Simulation summary

cubic PbTiO3 [Pm-3m], initialized in Pm-3m symmetry / PBE / relative total energy (P4mm phase taken as zero): 38.23 meV/atom